[DFT (PBE)] BeCd2HgTe4 (Pm), +0.75% biaxial strain in the (010) plane: mean electron effective mass = 0.06 m_e
[MACE-MPA-0 (machine-learned potential)] rutile-type CoF2: lowest optical phonon at the zone centre (negative if imaginary) = 77.45 cm⁻¹
[DFT (PBEsol)] Sr2ZrSnO6 (I4/m): volume = 13.4 Å³/atom
[r2SCAN meta-GGA] TiHf (R-3m): density of states within about 0.2 eV of the Fermi level = 1.474 states/eV per atom, mean Fermi velocity = 3.887 10⁵ m/s
[PET-MAD-S 1.6 (machine-learned potential)] ordered AuIn0.5Ga0.5O2 (C2/m), -3% uniaxial strain along [001]: energy relative to the unstrained cell = 6.006 meV/atom, uniaxial stress, positive in tension = -4.788 GPa
[r2SCAN meta-GGA] ScYO3 (R3c) (remark: doubtful: it includes the strain energy of another functional's geometry): formation energy = -3.88 eV/atom
[DFT (PBEsol)] ordered Si0.5Sn0.5 (Fm-3m): volume = 21.7 Å³/atom
[DFT (PBEsol)] V2O3 (R-3m), +1.6% biaxial strain in the (0001) plane: density of states within about 0.2 eV of the Fermi level = 0.417 states/eV per atom, energy relative to the unstrained cell = 8.883 meV/atom, mean in-plane stress, positive in tension = 4.998 GPa